DFT results

With BEEF-vdW, on RPBE's structures, we obtain for the (110) surface of D03 Fe$_{3}$Ge (slab: large) a N adsorption energy (BEEF-vdW) of -0.66 eV, an O adsorption energy (BEEF-vdW) of -0.78 eV and an E$_{ads}$(N) − E$_{ads}$(O) (BEEF-vdW) of 0.12 eV.